Hf2GeAs3 in P-4m2 by HSE06 (remark: doubtful) → electronic density of states near the Fermi level (within about 0.4 eV) 0.312 states/eV per atom